Simulation summary

(N2O)(CF4)2(PF5)5 in Cm was studied in DFT-r2SCAN, where its electronic permittivity by r2SCAN equals 1.74.
RbLiO in Pnma was studied in DFT-r2SCAN, where its electronic permittivity by r2SCAN equals 2.94.